DFT results

PBE0-D3(BJ)//ωB97X-D3(BJ) predicts that the pre-reaction complex of the gas-phase ligand exchange Rh(CH<sub>2</sub>CHCH<sub>2</sub>)(CO)<sub>2</sub> + BH<sub>3</sub> → RhH(CO)<sub>2</sub> + BH<sub>2</sub>CH<sub>2</sub>CHCH<sub>2</sub> (singlet state) (remark: not checked against measurements) has an enthalpy at 298 K relative to the separated reactants of -52.2 kJ/mol.
r2SCAN+rVV10 predicts that HfO<sub>2</sub> in the polar orthorhombic phase (space group Pca2_1, No. 29) with uncompensated V_O on 1.56% of O sites (unstrained Hf<sub>32</sub>O<sub>63</sub> supercell) (remark: not checked against measurements) has a mean static permittivity (at fixed strain) of 21.0, a mean optical permittivity of 4.90, a static permittivity along the long axis a (at fixed strain) of 18.8, a static permittivity along b (at fixed strain) of 22.8 and a static permittivity along the polar axis c (at fixed strain) of 21.4.
r2SCAN predicts that an O atom (bonded to 3 In and 1 Ga; 3.76 Å from the defect) at interstitial H (charge -1; as a hydroxyl; nearest metals Ga at 2.5 Å, In at 2.6 Å, In at 2.8 Å, In at 2.9 Å and In at 3.0 Å) in a-InGaO (In:Ga = 1:1) (remark: such values missed their lab check; a learned potential made the glass; metals trap two of the electrons, and in HSE06 such forms are almost never as stable as charge +1; includes a lasting rearrangement of the glass) has a quadrupole coupling C_Q of ¹⁷O of -1.99 MHz and a field-gradient asymmetry η of 0.39.
ωB97X-D3(BJ) gives gaseous TaCl4(dmae) (name: tetrachloro(2-dimethylaminoethoxo)tantalum) a shortest Ta-Cl distance (center to ligand) of 2.283 Å, a longest Ta-Cl distance (center to ligand) of 2.355 Å, a Ta-O distance of 1.874 Å, a Ta-N distance of 2.446 Å, a smallest Cl-Ta-Cl angle of 87 degrees and a largest Cl-Ta-Cl angle of 174 degrees.
r2SCAN gives Ge:Al (Fd-3m, [Al] = 3.4×10²⁰ cm⁻³, 0.781% of Ge sites) (periodically repeated neutral dopants, lattice constants fixed at the undoped r2SCAN values, no SOC, L-point conduction band edge) (remark: the same calculation in HSE06 missed its lab check; the band edge that is followed isn't the host's outermost in this method) a theoretical change in the band gap on doping (between the host-like band edges) of -0.012 eV.
ωB97M(2)//PBE0-D3(BJ) predicts that the gas-phase reaction TiCl3(OMe) → TiCl2(OMe) + Cl has a bond dissociation enthalpy at 298 K of 390.9 kJ/mol.
CCSD(T)//ωB97X-D3(BJ) predicts that the gas-phase dissociative ionization e⁻ + PHMe → PH⁺ + CH3 + 2 e⁻ (remark: not checked against measurements) has a thermochemical threshold energy at 0 K of 12.92 eV.
HSE06 gives O at an interstitial site in amorphous In-Ga oxide (In:Ga = 3:1 at. ratio) (at a site where it rests at charge 0 as a peroxide ion, with O bonded to Ga at 2.03 Å, Ga at 2.03 Å, In at 2.22 Å, and O bonded to In at 2.25 Å, In at 2.29 Å) (remark: a learned potential made the glass; not checked against measurements, and a related check on crystals missed; a single hole may be bound too weakly; one site in one model) a transition level below conduction band (0/-1) of 0.19 eV, a transition level below conduction band (-1/-2) of 1.41 eV, a transition level above valence band (0/-1) of 2.18 eV and a transition level above valence band (-1/-2) of 0.96 eV.
r2SCAN+rVV10//rev-vdW-DF2 predicts that the reaction CH3C(C)CHC* + O* → CH2C(C)CHC* + OH* on Ru(0001) (remark: not checked against measurements) has a reaction energy (each species adsorbed separately) of 0.60 eV.
r2SCAN predicts that an interstitial H atom paired with an In vacancy defect in cubic indium oxide (charge -2, on the In site with 6 O at 2.13 to 2.23 Å, atom: O with 1 H at 0.99 Å and 3 In at 2.21 to 2.32 Å, 1.0 Å from the defect) has a Bader charge of O (ground state) of -1.35 e and a change in the Bader charge of O (from the perfect crystal) of -0.06 e.
HSE06 (partly with r2SCAN force constants) + T-matrix gives interstitial Al in zinc-blende InP in F-43m (charge +3) (remark: not checked against measurements; the defect's scattering is probably a little low; a weak resonance can come from the cell's size) a resonant phonon-scattering frequency of 3.4 THz.
PBEsol gives interstitial Ag in beta-Si3N4 in P63/m (in the lowest form on its migration path) (remark: not checked against measurements) a lowest principal value of the elastic dipole (positive if it expands the crystal) (charge +1, Fermi level at the valence band top) of 2.2 eV, a middle principal value of the elastic dipole (positive if it expands the crystal) (charge +1, Fermi level at the valence band top) of 7.1 eV and a highest principal value of the elastic dipole (positive if it expands the crystal) (charge +1, Fermi level at the valence band top) of 7.1 eV.
harmonic transition-state theory on optB88-vdW//rev-vdW-DF2 predicts that conversion of surface-bound cyclo[CH(O)CHCHCHCH] to cyclo[CCH(O)CHCHCH] by O adatoms, with OH* as co-product, on Rh(211) (remark: the same calculation in rev-vdW-DF2 missed its lab check on barriers) has a log10 of the forward rate constant in s⁻¹ (200 °C, per site at unit coverages) of -1.3, a log10 of the forward rate constant in s⁻¹ (300 °C, per site at unit coverages) of 1.2, a log10 of the forward rate constant in s⁻¹ (400 °C, per site at unit coverages) of 2.9 and a log10 of the backward rate constant in s⁻¹ (300 °C, per site at unit coverages) of 1.1.
HSE06 predicts that a F-for-O substitution paired with a C-for-O substitution in monoclinic hafnium oxide (charge +2, spin 1/2, on the O site with 3 Hf at a mean 2.08 Å and the O site with 3 Hf at a mean 2.08 Å, about C1 symmetry, nucleus: Hf with 7 O at 2.03 to 2.23 Å, 3.14 Å from the atom with the most spin) (remark: the isotropic part lacks core polarization) has an isotropic ¹⁷⁷Hf hyperfine coupling a of 28.1 MHz and an axial ¹⁷⁷Hf hyperfine coupling b (A∥ = a + 2b) of 1.97 MHz.
rev-vdW-DF2 gives Co(CH<sub>3</sub>CH(CH<sub>3</sub>)NCHCNCH(CH<sub>3</sub>)CH<sub>3</sub>) on the Si-terminated CoSi<sub>2</sub>(111) surface a shortest bond from adsorbate Co to surface Si of 2.30 Å, a shortest bond from adsorbate Co to surface Co of 2.52 Å, a shortest bond from adsorbate N to surface Si of 1.83 Å, a shortest bond from adsorbate C to surface Co of 1.90 Å, a shortest bond from adsorbate C to surface Si of 2.34 Å and a longest C-C bond length within the adsorbate of 1.53 Å.
RPBE-D3//r2SCAN+rVV10 predicts that atomic O adsorbed on Si0.5Ge0.5(100)-(2×1), with one H on each dimer atom (adsorbate surface density 0.82 × 10¹⁸ m⁻²) (remark: not checked against measurements; one random arrangement of the alloy; a bond of the surface opens) has an adsorption energy (negative if bound) of -6.00 eV and an adsorption energy (against half a free O2 molecule) of -3.11 eV.